Computed values

thortveitite-type Co2P2O7, bismuth at the cobalt position, 1 out of 6 by PBEsol+DMFT -> maximum dynamically screened moment of a d shell in the paramagnetic state 2.922 μB, maximum instantaneous local moment of a d shell 2.937 μB
TaNbCo5Ni (P4/mmm, no. 123), neutral nickel-site vacancy, 32-atom simulation cell by PBEsol+DMFT -> maximum dynamically screened moment of a d shell in the paramagnetic state 0.258 μB, maximum instantaneous local moment of a d shell 1.728 μB
wurtzite CdS (P63mc), Fe substituting for Cd, 1 in 18 by PBEsol+DMFT -> maximum dynamically screened moment of a d shell in the paramagnetic state 3.824 μB, maximum instantaneous local moment of a d shell 3.852 μB
FePt12In3 (P4/mmm, no. 123) by PBEsol+DMFT -> maximum dynamically screened moment of a d shell in the paramagnetic state 2.927 μB, maximum instantaneous local moment of a d shell 3.058 μB
CuBiO3, (100)-oriented slab, ≈10-Å-thick layer, indices in the ordered crystal's lattice basis by PBEsol+DMFT -> maximum dynamically screened moment of a d shell in the paramagnetic state 0.329 μB, maximum instantaneous local moment of a d shell 0.846 μB, mass enhancement m*/m 1.734
ZrTi2TaN4 (P2/m, no. 10) by PBEsol+DMFT -> maximum dynamically screened moment of a d shell in the paramagnetic state 0.117 μB, maximum instantaneous local moment of a d shell 1.444 μB
CaCoS2O8 (C2/m), neutral O vacancy (site 1 of 3), 36-atom cell by PBEsol+DMFT -> maximum dynamically screened moment of a d shell in the paramagnetic state 2.890 μB, maximum instantaneous local moment of a d shell 2.910 μB
Rh5Co (P-3m1), (10-10) surface, 4.6 Å film by PBEsol+DMFT -> maximum dynamically screened moment of a d shell in the paramagnetic state 1.301 μB, maximum instantaneous local moment of a d shell 1.833 μB, mass enhancement m*/m 1.960